Computed values

GeRu2Si (Fm-3m, no. 225), Co substitutional on Ru, 1 in 16 by r2SCAN -> density of states within about 0.4 eV of the Fermi level 0.266 states/eV per atom
AsCa2MgP (Cmc2_1, no. 36) by HSE06 (remark: doubtful: it includes the strain energy of another functional's geometry) -> formation energy -1.18 eV/atom
Ge3Si5 (P-4m2), neutral Ge vacancy (site 2 of 2), 32-atom cell, Ge-rich by PET-OMAD-S (machine-learned potential) -> formation energy 3.08 eV
Al3Fe4Mn (P4/mmm, no. 123) by PET-OMat-S (machine-learned potential) -> formation energy -0.25 eV/atom
CdMg2S2Se (Cmc2_1, no. 36), (100)-oriented surface, 18.5 Å film by optB86b-vdW -> ionization energy 6.23 eV
CrOs2S8W5 (P1, no. 1) by PBEsol -> longitudinal speed of sound in a polycrystal 5.230 km/s, transverse speed of sound in a polycrystal 2.832 km/s, elastic Debye temperature 379.2 K
AlPt5Sn (P4/mmm, no. 123), neutral Pt self-interstitial, 28-atom cell, from the pure elements by r2SCAN -> formation energy 0.37 eV
O2Pb (Pnnm, no. 58), (001)-oriented surface, 8.5 Å film by HSE06 -> electron affinity 6.65 eV
Ni3Pt (C2/m, no. 12) by PBEsol+SOC -> density of states within about 0.2 eV of the Fermi level 1.560 states/eV per atom, largest spin moment on one atom 0.684 μB, largest orbital moment on one atom, in size 0.100 μB
As2Ga2In5P5 (Imm2, no. 44), neutral In monovacancy (site 4 of 5), 28-atom cell, from the pure elements by r2SCAN -> formation energy 4.72 eV
Na6O9S2 (I4/mmm, no. 139), neutral S monovacancy, 34-atom cell by PBEsol -> net spin moment of the cell 6.001 μB, largest spin moment on one atom 1.215 μB
AsIn4NP2 (Cm, no. 8), (010)-oriented surface, 4.0 Å film by r2SCAN -> electron affinity 3.64 eV